an O vacancy with added 2 H near the interface of amorphous Al2O3 on amorphous InGaZnO4, 6.6 Å into the amorphous InGaZnO4 from interface 2 / r2SCAN (remark: one site in one model; one charge is only metastable; the glass itself may hold the carrier; the passivant doesn't stay bonded at the defect; a nearby site is lower; a lower state of another sort isn't counted; includes a wider rearrangement of the stack; an unsure charge correction; the same calculation in HSE06 missed its lab check) / transition level above valence band of amorphous InGaZnO4 (+4/+2) 1.68 eV